[PBEsol] rhombohedral TaLiS3 (space group R3c): theoretical smallest valence-to-conduction band gap at the same k-point = 0.886 eV
[PBEsol] monoclinic ZrHf2GeSi2N8 (space group C2), +1% [010] uniaxial strain: theoretical smallest valence-to-conduction band gap at the same k-point = 1.795 eV
[HSE03] monoclinic Ga5BAs6 (space group Cm): theoretical smallest valence-to-conduction band gap at the same k-point = 0.940 eV
[PBE+D3(BJ)+SOC] InS (indium monosulfide), ultrathin sheet: theoretical smallest valence-to-conduction band gap at the same k-point = 2.031 eV